* amorphous WO3 with 4.1 OH per nm² (a model of tungsten's native oxide), bis(2,4-dimethylpentadienyl)ruthenium adsorbed, 1.46 nm² cell, gas at 10 Pa: transition-state theory on rev-vdW-DF2//r2SCAN+rVV10 (remark: not checked against measurements; one patch of a glass that a learned potential made) log10 of the fractional coverage of physisorbed or chemisorbed intact molecules in equilibrium with the gas at 250 °C, not counting reactions -5.3
* LiF (100), reaction Li* + F* + HBr(g) → Li vacancy + LiBr(g) + HF(g) at a top Li atom (originally bonded to 5 F), surface unit cell of 1.18 nm²: r2SCAN+rVV10 (remark: this method missed its lab check on which materials etch) overall reaction energy per removed atom 3.66 eV